Task: estimate the r2SCAN meta-GGA result for an O atom (bonded to 3 In and 1 Zn; 3.07 Å from the defect) at an O vacancy (charge 0; the missing O was bonded to 3 In; nearest metals In at 1.4 Å, In at 2.1 Å, In at 2.4 Å, In at 3.3 Å and In at 3.3 Å) in non-crystalline In-Zn oxide of metal composition In:Zn = 2:1 (remark: not checked against measurements; a learned potential made the glass; with the core hole its sign may differ).
Answer: initial-state O 1s binding-energy shift (relative to its element's mean in the defect-free film) -0.03 eV and initial-state O 1s binding-energy shift (relative to the same atom without the defect) 0.14 eV